crystal, symmetry, case, method, remark, result
reaction SiH2Cl2* → SiH2Cl* + Cl* on Ni-terminated δ-Ni2Si(100) (b < a < c) with 22.9 Ni per nm² preadsorbed, -, supercell area of 1.05 nm², optB88-vdW//rev-vdW-DF2, "the same calculation in rev-vdW-DF2 missed its lab check on clean surfaces' barriers; the path may rise further; only an estimate, as no saddle converged; further bonds break past the saddle", reverse activation barrier from the separately adsorbed products 2.05 eV; energy of the transition state relative to the gas-phase reactant -0.97 eV
alpha-quartz SiO2, P3221, "Al on Si's site next to a vacancy of O, net spin 1 μB at charge 0 and 0 μB at charge -1", DD-r2SCAN, one charge is never the lowest (negative U); such values missed their lab check, vertical emission energy if radiative (electron capture at charge 0) 2.80 eV; vertical photoionization energy (electron release from charge -1) 7.08 eV; vertical emission energy if radiative (hole capture at charge -1) 3.50 eV; vertical photoionization energy (hole release from charge 0) 7.78 eV
hydrogen-terminated germanium (110) with one Ge-H bond per top-layer atom, -, "etch step (*Ge)(*GeH)2Ge• + CH2F2(g) → (*Ge)(*GeH)2GeF + CH2F(g) (the dangling bond taking F from CH2F2), cell area 1.36 nm²", RPBE//r2SCAN+rVV10, r2SCAN+rVV10 missed its lab check on barriers; semilocal DFT tends to lower or remove radicals' barriers, "activation barrier (from the adsorbed state) 1.17 eV; transition-state energy (relative to the separated reactants) 1.24 eV; reverse barrier (from the adsorbed products) 0.71 eV; overall barrier (largest rise from any state to a later one, desorption included) 1.24 eV"
ZnO, -, "ruthenium incorporated on the zinc sublattice (Ru(Zn)), μ_tot(q = +2) = 0 μB, μ_tot(q = +1) = 1 μB, q = +1 in a metastable atomic configuration", HISS, a lower electronic state was found; such values missed their lab check, vertical emission energy if radiative (electron capture at charge +2) 0.08 eV; vertical photoionization energy (electron release from charge +1) 2.67 eV; vertical emission energy if radiative (hole capture at charge +1) 0.79 eV; vertical photoionization energy (hole release from charge +2) 3.38 eV
fifth transition state in the aqueous oxidation of the Ge-Si bond of Ge(SiH3)2(OH)-SiH3 (a cluster model of SiGe) by H2O2 with F⁻, -, "3 further explicit waters, etchant at 1 mol/L, its parts already together, multistep oxidation; at this point: Ge-O forms, O-O breaks and 3 H transfers", B3LYP-D4/C-PCM, -, Ge-Si distance (bond to the leaving group) 2.901 Å; magnitude of the imaginary frequency 156 cm-1; Ge-O distance (forming bond) 2.622 Å; angle between the forming bond and the bond to the leaving group 36 degrees
Si on Ga's site with added H near the interface of amorphous Al2O3 on β-Ga2O3(-201), -, 2.3 Å into the β-Ga2O3 from interface 1, DFT-r2SCAN, one site in one model; its depth differs with its charge; not checked against measurements, passivation reaction energy (negative if exothermic) exchanging atoms with H2 molecules (Fermi level at mid-gap of β-Ga2O3) -0.62 eV
W solute at the Σ9(221)[1-10] STGB in fcc Ir, -, "solute on the Ir site 3.7 Å away from the interface plane, boundary area of 0.89 nm² per solute atom", DFT-r2SCAN, this method missed its lab check, segregation energy from a substitutional site in bulk Ir (negative if bound) -0.20 eV
rutile SnO2, P42/mnm, "Tc on Sn's site, in its lowest form at each charge", DFT-HSE06, the supercell may bias an open shell's anisotropy; not checked against measurements, "slope of the formation energy with tensile biaxial strain in the (001) plane (charge +2, Fermi level at the valence band top) 107 meV/%; slope of the formation energy with tensile strain under uniaxial stress along [100] (charge +2, Fermi level at the valence band top) 22 meV/%"
dissociation of adsorbed HCOOH to adsorbed HCO and OH on the Mo(110) surface with CO preadsorbed at a coverage of 7.1 nm⁻², -, supercell area of 1.12 nm², harmonic transition-state theory on r2SCAN+rVV10//rev-vdW-DF2, the same calculation in rev-vdW-DF2 missed its lab check on clean surfaces' barriers; any barrier to entering the layer is left out, "log10 of the reaction probability per collision from the gas (300 °C, if the layer doesn't block it) 0.0"
AlNi, Pm-3m, "(110)[001] shear at a constant hydrostatic pressure of 4 GPa, other stress components relaxed, stress and strain relative to the hydrostatic state", DFT-r2SCAN, not checked against measurements; approximate; only a few wavevectors were tested, true stress at the first instability (by a soft phonon) 19.3 GPa; engineering shear strain at the first instability 19.0 %
"amorphous Si2N2O terminated with 1.7 NH2, 3.4 OH and 3.4 NH per nm²", -, "F atom (bonded to W; one of 6 alike) of intact adsorbed WF6, θ = 0.85 nm⁻²", r2SCAN on r2SCAN+rVV10 geometries, "one small patch, and a learned potential made the glass; the surface is metastable, as it has a lower form; a bond of the surface opens; less sure, as electrons probably drifted into a level that the hole pulls down", "Bader charge of F (with the core hole, counting its charge) 0.05 e; adsorbate's gain of Bader electrons with the core hole (which overstates the charge transfer) 0.23"
"thermal ALD of Cu on Cu(111) from [Cu(Me-amd)]2, then Al(CH3)3", -, "doses: 10 Pa for 2 s then 100 Pa for 10 s, with 5 s purges, Me-amd: N,N'-dimethylacetamidinate", a mean-field microkinetic model on r2SCAN+rVV10//rev-vdW-DF2 (worse than guessing on published processes), "this model missed its lab check; the window may not be saturated; the precursor already loosens a ligand as it lands; the model has no sink for the precursor's carbon, so any that stays limits growth; no sign that the precursor is stable", highest temperature of the ALD window (scanned from 50 to 400 °C) 75 °C